Calculated properties

| crystal | system | method | remark | core-level C 1s binding-energy shift (relative to C bonded to 3 H and C in gaseous La(iPrCp)3, 1.52 Å from its heavy neighbour) [eV] |
|---|---|---|---|---|
| (101) face of alpha-cristobalite SiO2 carrying 4.9 hydroxyls per square nanometre as single silanols | C atom (bonded to 3 H and C; one of 6 alike) of intact adsorbed La(iPrCp)3, adsorbed at an areal density of 0.61/nm² | HSE06 ΔSCF on r2SCAN+rVV10 geometries | not checked against measurements | -0.44 |